Computed values

MgInAlSiO6 (R3), interstitial H / r2SCAN meta-GGA / volume that one added H atom takes up: 6.9 Å³ / change of the cell's net moment with one H atom added: 0.00 μB
Y<sub>18</sub>HfMo<sub>5</sub>O<sub>36</sub> (P-3) / r2SCAN+U / formation energy: -3.52 eV per atom